First-principles data

α-cristobalite SiO2(101) slab terminated with NH2 at 4.9 groups/nm², reaction Mo(CO)6 → MoC6O6(NH2)* (in which the surface's Si-N bond parts, with what it took from the surface in brackets), 1.63 nm² cell by HSE06-D3(BJ)//r2SCAN+rVV10 (remark: not checked against measurements; the slab has a lower form; the surface is metastable, as it has a lower form) → final-state energy with products adsorbed, relative to reactants at infinite separation -0.53 eV
bare W(110) slab, tetrakis(ethylmethylamido)hafnium adsorbed on a full inhibitor layer of butanethiol (bound by BuSH → C4H9S* + ½ H2; 6.1 per nm²), 1.48 nm² cell, gas at 10 Pa by transition-state theory on r2SCAN+rVV10 (remark: not checked against measurements; with estimated vibrations) → log₁₀ of the equilibrium fractional surface coverage of the undissociated molecule at 250 °C, reactions excluded -11.8
bare TiN(100), reaction [C4H9S]* + GaCl3 → Cl* + [C4H9S]GaCl2 at a full inhibitor layer of butanethiol (bound by BuSH → C4H9S* + ½ H2; 5.6 per nm²), less one molecule per cell,, 1.78 nm² cell, gas at 10 Pa by transition-state theory on rev-vdW-DF2//r2SCAN+rVV10 (remark: not checked against measurements; from a constrained structure, not a true saddle; the reference layer relaxed to a lower form; the top may be a constrained point on the way into the layer; with estimated vibrations) → Arrhenius activation energy at 250 °C, relative to the adsorbed state 0.62 eV, decadic logarithm of the rate coefficient in s⁻¹ for reaction out of the adsorbed state at 250 °C 6.1, log10 of the reaction probability at 250 °C -7.2
bare Ru(0001), reaction Ni(dmap)2 → C10H23N2NiO2* + H* (by C-H scission; Ni(dmap)2 = bis(1-dimethylamino-2-propoxo)nickel), 1.57 nm² cell by r2SCAN+rVV10 → dTS(C–H) of the bond cleaved in the reaction 1.46 Å, lower limit of the transition-state imaginary frequency 984 cm^-1, ZPE correction to ETS (reference: separated reactants) -0.26 eV
bare Mo(110) slab, reaction MoO2Cl2 → MoO2Cl* + Cl* at a full inhibitor layer of butyltrihydroxysilane (bound by Si(nBu)(OH)3 → SiC4H11O3* + ½ H2; 5.2 per nm²), 1.54 nm² cell by r2SCAN+rVV10 (remark: not checked against measurements; the inhibitors move aside, over an unknown barrier; the reference layer relaxed to a lower form; the top may be a constrained point on the way into the layer) → ETS relative to the separated reactants 1.38 eV
bare Cu(111) slab, reaction Hf(NMe2)4 → Hf(NMe2)3* + NMe2* (Hf(NMe2)4 = tetrakis(dimethylamido)hafnium) at a full inhibitor layer of isopropanol (bound by iPrOH → C3H7O* + ½ H2; 3.4 per nm²), 1.48 nm² cell by optB88-vdW//r2SCAN+rVV10 (remark: not checked against measurements; the inhibitors move aside, over an unknown barrier) → final-state energy with products adsorbed, relative to reactants at infinite separation 1.26 eV
amorphous HfO2 with 6.7 OH per nm², H2O adsorbed on a full inhibitor layer of 1-hexyne (bound by BuCCH + OH* → C6H9* + H2O; 5.0 per nm²), 1.19 nm² cell by r2SCAN+rVV10 (remark: this method missed its lab check on layers' densities and losses; one patch of a glass that a learned potential made; the reference surface relaxed to a lower form) → E_ads of the molecule (negative = bound) -0.91 eV
amorphous WO3 with 4.1 OH per nm² (a model of tungsten's native oxide), carrying the product of O-H* + Ru(EtCp)(NC4H4) → O-Ru(EtCp)* + pyrrole, reaction Ru(EtCp)* + H2 → RuH(EtCp)* + H* (with that H on an atom that held the fragment), 1.46 nm² cell, gas at 10 Pa by transition-state theory on r2SCAN+rVV10 (remark: not checked against measurements; one patch of a glass that a learned potential made; the reference surface relaxed to a lower form) → decadic logarithm of the reverse reaction rate constant, k in s⁻¹, at 250 °C 8.6